Sc2TaNbO8 [Cmmm] (1 + 1 superlattice) was studied in PBE, where its energy of formation equals -3.08 eV/atom.

MoGeSi [#107] was studied in AM05, where its density of states within about 0.4 eV of the Fermi level equals 0.196 states/eV per atom.

Within PBE, DyLuPt2Bi2 [#115] (SL with (m, n) = (1, 1)) is found to have a volume of 25.4 Å³/atom.

A sheet of InGaTe2 (two layers, turned 180°, Te over Te) was studied in PBE+D3(BJ), where its lattice constant a equals 4.174 Å, its mean distance to the nearest neighbour equals 2.690 Å, its height between the outermost atoms equals 14.72 Å and its spacing of the two layers' centres equals 9.387 Å.

Within PBEsol, ordered SrZr0.5Ti0.5O3 [#25] is found to have a volume of 13.1 Å³/atom.

Within PET-OMAD-S+D3(BJ) (machine-learned potential), a 2D sheet of CdI2 (two monolayers stacked with a 180° twist, iodine above deeper-lying iodine) is found to have a binding energy of the two layers of 0.351 J/m².

A 2D sheet of NbS2 (bilayer, parallel stacking, S above a hollow site) was studied in vdW-DF-cx, where its density of states within about 0.2 eV of the Fermi level equals 0.840 states/eV per atom.

A 2D sheet of MoSeTe (two monolayers in the same orientation, selenium above tellurium) was studied in LDA, where its binding energy of the two layers equals 0.090 J/m².